## Rb2CuAs (Cmcm)
r2SCAN+rVV10 results
electron effective mass: 0.42 m₀